* wurtzite GaN in P63mc, Bi on Ga's site, charge +2, no free-carrier scattering, 1e20 defects/cm³, averaged over directions: r2SCAN + T-matrix and Boltzmann transport (remark: this method missed its lab check on dopants that give free carriers; the defect's scattering is probably a little low) lattice thermal conductivity reduction at 300 K 63 %, defect-induced thermal resistivity at 300 K 7.0 m K/kW
* c-BP, H atom occupying a P lattice site, 1×10²⁰ defects per cm³ in the -1 charge state, 1 unpaired spin each, H displaced from the lattice site, without phonon-carrier scattering: r2SCAN + T-matrix and Boltzmann transport (remark: this method missed its lab check on dopants that give free carriers; leaves out scattering by the defect's spin or reorientation) lattice thermal conductivity reduction at 300 K 66 %, defect-induced thermal resistivity at 300 K 4.1 m K/kW
* wurtzite ZnO in P63mc, N on O's site, neutral, 1 unpaired electron, 1e20 defects/cm³, averaged over directions: PBEsol (partly with r2SCAN force constants) + T-matrix and Boltzmann transport (remark: the same calculation in r2SCAN missed its lab check; leaves out scattering by the defect's spin or reorientation; the change in the bonds probably reaches beyond the atoms calculated; sensitive to a small gap between the defect's levels) lattice thermal conductivity reduction at 300 K 11 %, defect-induced thermal resistivity at 300 K 2.5 m K/kW
* rhombohedral ZnInGaO$_4$ in No. 160, Ag atom occupying an In lattice site, ordered structure, neutral defect, 2 unpaired electrons, defect concentration 1 × 10²⁰ cm⁻³, directionally averaged: HSE06 (partly with r2SCAN force constants) + T-matrix and Boltzmann transport (remark: the same calculation in r2SCAN missed its lab check; leaves out scattering by the defect's spin or reorientation; the change in the bonds probably reaches beyond the atoms calculated; the real, disordered material conducts heat much less well; probably a little high, from the phonon mesh) lattice thermal conductivity reduction at 300 K 5.2 %, defect-induced thermal resistivity at 300 K 2.2 m K/kW